[r2SCAN+rVV10] (0001)-oriented beta-Si3N4 with surface concentrations of 6.0 NH2/nm2 and 6.0 NH/nm2, reaction Ga-N-H* + AlCl3 → Ga-N-AlCl2* + HCl (next cycle's ligand exchange; following N-H* + GaMe3 → N-GaMe2* + CH4 and then N-GaMe2* + NH3 → N-GaMe(NH2)* + CH4 and then N-GaMe(NH2)* + NH3 → N-Ga(NH2)2* + CH4; the grafted Ga is bonded to one N and one NH2 of the surface), 1.50 nm² surface cell (remark: other bonds change too): zero-point correction to the activation barrier (from the adsorbed state) = -0.09 eV, zero-point correction to the transition-state energy (relative to the separated reactants) = -0.05 eV, zero-point correction to the reaction energy (from the separated reactants to the separated products) = -0.11 eV
[transition-state theory on RPBE with PBEsol's prefactor] a single Co adatom at a B step (with a triangular microfacet) of Ru(0001) (remark: the same calculation in r2SCAN+rVV10 missed its lab check on barriers; the prefactor is assumed, and may be tenfold off): rate per path of descending the step by exchange (25 °C) = 0.55 s⁻¹, rate per path of descending the step by exchange (100 °C) = 200 s⁻¹, rate per path of descending the step by exchange (250 °C) = 170000 s⁻¹, rate per path of descending the step by exchange (400 °C) = 7.3e+06 s⁻¹
[RPBE on r2SCAN geometries] NNb (P-6m2), Re on the Nb site (Re_Nb) (remark: not checked against measurements): solution energy (against bulk Re and bulk Nb) = 2.69 eV
[B3LYP-D4/C-PCM] second transition state for Zr–O bond cleavage in Zr(OH)3-OZr(OH)3 (ZrO2 cluster model) by HF in aqueous solution, 1 further explicit water, etchant at 1 mol/L, a path on which the metal first binds the new group; at this point: H transfer: Zr-O distance (bond to the leaving group) = 2.012 Å, magnitude of the imaginary frequency = 1218 cm-1